Simulation summary

formula & symmetry & method & result \\
\hline
Ti10Sb6P & P-31m & r2SCAN & electrons per atom (filled shells, Ti 3d) 3.1; band centre from the Fermi level (filled shells, Ti 3d) -1.84 eV; electrons per atom (filled shells, Sb 5s) 1.5; band centre from the Fermi level (filled shells, Sb 5s) -10.67 eV; electrons per atom (filled shells, Sb 5p) 3.7; band centre from the Fermi level (filled shells, Sb 5p) -4.13 eV \\
Y7SbP5 & Cmcm & r2SCAN+rVV10 & electrons per atom (filled shells, Y 4d) 2.0; electrons per atom (filled shells, Sb 5s) 1.5; band centre from the Fermi level (filled shells, Sb 5s) -9.73 eV; electrons per atom (filled shells, Sb 5p) 3.9; band centre from the Fermi level (filled shells, Sb 5p) -2.91 eV; electrons per atom (filled shells, P 3p) 4.0 \\
Sn2NbTi3 & P-3m1 & r2SCAN & electrons per atom (filled shells, Sn 5p) 3.1; band centre from the Fermi level (filled shells, Sn 5p) -3.37 eV \\
Ru2SnSi & P4/mmm & r2SCAN & electrons per atom (filled shells, Si 3p) 2.5; band centre from the Fermi level (filled shells, Si 3p) -4.89 eV \\
Eu3PbI8 & P3m1 & r2SCAN+rVV10 & electrons per atom (filled shells, Pb 6s) 2.0; band centre from the valence band top (filled shells, Pb 6s) -9.05 eV; electrons per atom (filled shells, Pb 6p) 1.6; electrons per atom (filled shells, Eu 5d) 1.3; electrons per atom (filled shells, Eu 4f) 7.0; band centre from the valence band top (filled shells, Eu 4f) -0.14 eV \\
AuYbSb & P63mc & r2SCAN & electrons per atom (filled shells, Yb 5d) 1.9; electrons per atom (filled shells, Yb 4f) 13.8; band centre from the Fermi level (filled shells, Yb 4f) -0.52 eV; electrons per atom (filled shells, Au 5d) 9.6; band centre from the Fermi level (filled shells, Au 5d) -5.72 eV; electrons per atom (filled shells, Sb 5s) 1.4 \\
Rb3Sr2PaTe6 & C2/m & r2SCAN+rVV10 & electrons per atom (filled shells, Rb 4p) 6.0; band centre from the valence band top (filled shells, Rb 4p) -10.60 eV; electrons per atom (filled shells, Pa 6d) 2.8; electrons per atom (filled shells, Pa 5f) 1.7; band centre from the valence band top (filled shells, Pa 5f) -0.50 eV; electrons per atom (filled shells, Te 5s) 1.8 \\
C11H16Cl2N2O2Zn & P-1 & r2SCAN+rVV10 & electrons per atom (filled shells, C 2p) 2.8; band centre from the valence band top (filled shells, C 2p) -5.40 eV; electrons per atom (filled shells, O 2p) 4.8; band centre from the valence band top (filled shells, O 2p) -4.07 eV; electrons per atom (filled shells, Cl 3p) 5.7; band centre from the valence band top (filled shells, Cl 3p) -1.79 eV \\
C14H8Br2F2O2 & P21/c & r2SCAN+rVV10 & electrons per atom (filled shells, C 2p) 2.7; band centre from the valence band top (filled shells, C 2p) -4.87 eV; electrons per atom (filled shells, H 1s) 0.7; band centre from the valence band top (filled shells, H 1s) -5.85 eV; electrons per atom (filled shells, O 2p) 4.2; band centre from the valence band top (filled shells, O 2p) -5.50 eV \\
Ga2Rh3Mg3B & P-62m & r2SCAN & electrons per atom (filled shells, B 2p) 2.6; band centre from the Fermi level (filled shells, B 2p) -4.19 eV \\
C3H7NO & P-1 & r2SCAN+rVV10 & electrons per atom (filled shells, N 2p) 2.9; band centre from the valence band top (filled shells, N 2p) -4.23 eV \\
RuSc6Ge2 & P-62m & r2SCAN & electrons per atom (filled shells, Sc 3d) 1.8; band centre from the Fermi level (filled shells, Sc 3d) -1.74 eV; electrons per atom (filled shells, Ru 4d) 7.5; band centre from the Fermi level (filled shells, Ru 4d) -2.43 eV; electrons per atom (filled shells, Ge 4s) 1.5; band centre from the Fermi level (filled shells, Ge 4s) -8.69 eV \\
Sr3Ni & Cmcm & r2SCAN+rVV10 & electrons per atom (filled shells, Ni 3d) 9.2; band centre from the Fermi level (filled shells, Ni 3d) -1.22 eV \\
InZr2N & R-3m & r2SCAN & electrons per atom (filled shells, N 2p) 4.0; band centre from the Fermi level (filled shells, N 2p) -5.43 eV \\
CrTeS4 & P2/m & r2SCAN+rVV10 & electrons per atom (filled shells, Cr 3d) 4.7; band centre from the Fermi level (filled shells, Cr 3d) -2.60 eV; electrons per atom (filled shells, Te 5s) 1.8; band centre from the Fermi level (filled shells, Te 5s) -12.35 eV; electrons per atom (filled shells, Te 5p) 3.0; electrons per atom (filled shells, S 3p) 4.5 \\
La6PSe3S2 & C2/m & r2SCAN+rVV10 & electrons per atom (filled shells, La 5d) 2.1; electrons per atom (filled shells, La 4f) 0.2; band centre from the Fermi level (filled shells, La 4f) -2.41 eV; electrons per atom (filled shells, P 3p) 3.7; band centre from the Fermi level (filled shells, P 3p) -2.77 eV; electrons per atom (filled shells, Se 4p) 4.5 \\
PdNiTa & Cmcm & r2SCAN & electrons per atom (filled shells, Ta 5d) 4.0; band centre from the Fermi level (filled shells, Ta 5d) -2.91 eV; electrons per atom (filled shells, Ni 3d) 8.8; band centre from the Fermi level (filled shells, Ni 3d) -2.30 eV; electrons per atom (filled shells, Pd 4d) 9.2; band centre from the Fermi level (filled shells, Pd 4d) -3.68 eV \\
Ga4Ag3PdSr2 & P-4m2 & r2SCAN & electrons per atom (filled shells, Pd 4d) 9.4; band centre from the Fermi level (filled shells, Pd 4d) -3.15 eV; electrons per atom (filled shells, Ag 4d) 9.7; band centre from the Fermi level (filled shells, Ag 4d) -5.34 eV; electrons per atom (filled shells, Ga 4s) 1.4; band centre from the Fermi level (filled shells, Ga 4s) -6.20 eV \\
TaNb2 & I4/mmm & r2SCAN & electrons per atom (filled shells, Ta 5d) 3.9; band centre from the Fermi level (filled shells, Ta 5d) -1.67 eV; electrons per atom (filled shells, Nb 4d) 4.3; band centre from the Fermi level (filled shells, Nb 4d) -1.66 eV \\
Pb6O10BN & Pmmn & r2SCAN+rVV10 & electrons per atom (filled shells, N 2p) 1.8; band centre from the valence band top (filled shells, N 2p) -8.83 eV; electrons per atom (filled shells, O 2p) 4.8; band centre from the valence band top (filled shells, O 2p) -2.95 eV \\
CaSr10Ba6 & P-31m & r2SCAN & electrons per atom (filled shells, Ba 5p) 6.0; band centre from the Fermi level (filled shells, Ba 5p) -14.57 eV \\
VW2Mn5B2 & P4/mbm & r2SCAN & electrons per atom (filled shells, V 3d) 3.9; band centre from the Fermi level (filled shells, V 3d) -2.50 eV; electrons per atom (filled shells, W 5d) 4.9; band centre from the Fermi level (filled shells, W 5d) -3.35 eV; electrons per atom (filled shells, Mn 3d) 5.9; band centre from the Fermi level (filled shells, Mn 3d) -2.41 eV \\
MoNbSr2O6 & P21/c & r2SCAN+U & electrons per atom (filled shells, Nb 4d) 2.6; band centre from the valence band top (filled shells, Nb 4d) -5.38 eV; electrons per atom (filled shells, Mo 4d) 4.1; band centre from the valence band top (filled shells, Mo 4d) -3.24 eV; electrons per atom (filled shells, O 2p) 5.1; band centre from the valence band top (filled shells, O 2p) -3.96 eV \\
BaCuSe2O6 & C2/c & r2SCAN & electrons per atom (filled shells, O 2p) 5.0; band centre from the valence band top (filled shells, O 2p) -3.08 eV \\